DFT results

Q: What does r²SCAN+rVV10 give for an O dangling bond (backed by two Hf) with F in place of the O near the interface of amorphous HfO2 on monolayer WS2 (1.2 Å into the amorphous HfO2 from interface 1) (remark: one site in one model; not checked against measurements)?
A: The passivation reaction energy (negative if exothermic) exchanging atoms with F2 molecules and O2 molecules (Fermi level at mid-gap of monolayer WS2) is -1.90 eV.